Simulation summary

Compound	Space group	Case	Theory	Result
Hf2Si	I4/mcm	Pd substituting for Si, 1 in 8	optB86b-vdW	D(E) averaged from about 0.4 eV below to about 0.4 eV above E_F 0.648 states/eV per atom
Cs2UO4 (cesium uranate)	I4/mmm, no. 139	(100)-oriented surface, thickness t = 4.4 Å	HSE06	theoretical E_g^dir 3.647 eV
niobium nickel antimonide Nb3Ni5Sb5	C2, no. 5	(100)-oriented surface, thickness t = 4.6 Å	r2SCAN	γ_surf 1.61 J m-2
Hf2NbIr9 intermetallic	P-3m1, no. 164	-	r2SCAN	D(E) averaged from about 0.4 eV below to about 0.4 eV above E_F 0.541 states/eV per atom; Hill-averaged shear modulus G_H 188.9 GPa; E_Hill 471.8 GPa; energy relative to the composition-weighted average of NbIr3 and HfIr3 in their Pm-3m forms -13.77 meV per atom; Poisson's ratio (Hill) 0.249; polycrystalline longitudinal sound velocity 5.326 km/s